Within PET-OMat-S (machine-learned potential), Hf3ZrPd4Ge4 in No. 6 (+1% biaxial strain in the (001) plane) is found to have an elastic strain energy of 2.688 meV per atom and an average in-plane stress (tensile positive) of 2.470 GPa.